r2SCAN+rVV10 predicts that a surface F atom (bonded to Al of the adsorbate; 0.7 Å below the adsorbate-free surface's top heavy atom) beside reacted AlMe2Cl (split into CH3AlClF (with F from the slab, on F) and CH3 (on Si)) on Si(100)-(2×1):F with F–Si–Si–F dimers (coverage 0.85 per nm²) (remark: other products may be lower) has an interatomic distance of the F-Al bond (substrate to adsorbate) of 1.69 Å.
r2SCAN+rVV10 gives an F atom (bonded to Al of the surface) of intact adsorbed SF4 on non-crystalline Al2O3 carrying 7.2 OH per nm² of surface (coverage 0.90 per nm²) (remark: one small patch, and a learned potential made the glass; the surface is metastable, as it has a lower form; partly dissociated, with a bond stretched by over 18%; at best metastable, as a reacted form is lower) a length of the F-Al bond to the substrate of 1.83 Å and a z coordinate relative to the highest non-hydrogen atom of the slab without adsorbate of -0.2 Å.
r2SCAN+rVV10 gives an F atom (bonded to Al and Ru of the surface; one of 2 alike) of reacted CF3 (split into CF (on Ru) and 2 × F (on Al and Ru)) on bare RuAl(110) (coverage 1.00 per nm²) (remark: other products may be lower) a length of the F-Al bond to the substrate of 1.77 Å, a length of the F-Ru bond to the substrate of 2.38 Å and a z coordinate relative to the highest non-hydrogen atom of the slab without adsorbate of 1.4 Å.
r2SCAN+rVV10 gives an F atom (bonded to Al of the surface) of reacted hexafluorobutadiene (split into 2 × F (on Al) and C4F4 (on Al and Ni)) on clean NiAl(110) slab (coverage 1.08 per nm²) (remark: other products may be lower) a length of the F-Al bond to the substrate of 1.68 Å and a z coordinate relative to the highest non-hydrogen atom of the slab without adsorbate of 1.9 Å.
r2SCAN+rVV10 predicts that a surface F atom (bonded to Al, and to Al of the adsorbate; 0.1 Å below the adsorbate-free surface's top heavy atom; one of 2 alike) beside reacted AlMe2Cl (split into C2H6Al (on Al and F) and Cl (on Al)) on AlN(0001) with a 3:4 ratio of adsorbed F to top-layer Al (coverage 1.00 per nm²) (remark: the slab has an unscreened polarization field; other products may be lower) has a bond distance R(F–Al) of 1.78 Å and an interatomic distance of the F-Al bond (substrate to adsorbate) of 1.77 Å.